Simulation summary

| crystal | symmetry | theory | remark | formation energy referenced to the Immm phases of Y2Ni2Si and Y2Pd2Si [meV/atom] |
|---|---|---|---|---|
| Y2NiPdSi | Cm | HSE06 hybrid DFT | doubtful: it includes the strain energy of another functional's geometry | 0.450 |